First-principles data

| Crystal | Case | Method | Remark | Result |
|---|---|---|---|---|
| gas-phase dissociative ionization e⁻ + SnMe3(iPr) → SnMe2(iPr) + CH3⁺ + 2 e⁻ | - | r²SCAN-D4//ωB97X-D3(BJ) | not checked against measurements | thermochemical threshold energy at 0 K 12.82 eV |
| Sb-doped SiGe (F-43m, 7.3×10²⁰ cm⁻³, 3.12% of Ge sites substituted) | ordered alloy supercell, periodic charge-neutral doping, pristine r2SCAN lattice constants, SOC not included | TASK on r²SCAN geometries | the same calculation in HSE06 missed its lab check | theoretical change in the band gap on doping (between the host-like band edges) -0.032 eV |